DFT results

KZn2(BO3)Br2 (space group R32) by r2SCAN meta-GGA => E_form -1.9 eV per atom
Na5OsO6 (space group C2/m) by r2SCAN meta-GGA => E_form -1.6 eV per atom
α-strontium cyanamide by r2SCAN meta-GGA => E_form -1.0 eV per atom; vs measured: SrCN2 (phase not stated): formation enthalpy = -72.5 kcal/mol, or -0.786 eV/atom (298 K)
MnVF5·2H2O (space group Imma) by r2SCAN+U => E_form -2.2 eV per atom
InGa2AlO6 (space group C2/c) by r2SCAN meta-GGA => E_form -2.3 eV per atom
MnH2CPO6 (space group C2/m) by r2SCAN+U => E_form -1.8 eV per atom
double perovskite Ba2LuIrO6 by r2SCAN meta-GGA => E_form -2.6 eV per atom
SrYAgTe2Se (space group Cmcm) by r2SCAN+rVV10 => E_form -1.5 eV per atom
La6BO6N3 (space group Cmcm) by r2SCAN meta-GGA => E_form -2.9 eV per atom
CdAl4P4Se (space group R3m) by r2SCAN meta-GGA => E_form -0.7 eV per atom
Sr2ScMoO6 (space group P21/c) by r2SCAN+U => E_form -3.1 eV per atom
Ba2Zr6O13 (space group C2/m) by r2SCAN meta-GGA => E_form -3.5 eV per atom
BaPbSi2O6 (space group Cmcm) by r2SCAN meta-GGA => E_form -2.8 eV per atom
YbZn2 (space group Imma) by r2SCAN meta-GGA => E_form -0.4 eV per atom
α-silver antimony sulfide (space group C2/c) by r2SCAN meta-GGA => E_form -0.3 eV per atom; vs measured: AgSbS2 (phase not stated): formation enthalpy = -103 kJ/mol (298 K, EMF)
α-manganese tetrafluoride by r2SCAN+U => E_form -2.4 eV per atom; vs measured: MnF4 (phase not stated): formation enthalpy = -1108 kJ/mol (298 K)
Sr2Cu2ZnO2S2 (space group I4/mmm) by r2SCAN meta-GGA => E_form -1.7 eV per atom
Ag3CrF6 (space group R-3c) by r2SCAN+U => E_form -1.9 eV per atom
PdSe (space group P42/m) by r2SCAN meta-GGA => E_form -0.4 eV per atom
BaSr2O3 (space group P-3m1) by r2SCAN meta-GGA => E_form -2.9 eV per atom
Ag6ZrF12 (space group R-3) by r2SCAN meta-GGA => E_form -2.0 eV per atom
ThGeS (space group I4/mmm) by r2SCAN meta-GGA => E_form -1.6 eV per atom
Sc6SbS4 (space group Cmcm) by r2SCAN meta-GGA => E_form -1.8 eV per atom
Ca2Mg(BO3)2 (space group C2/m) by r2SCAN meta-GGA => E_form -3.1 eV per atom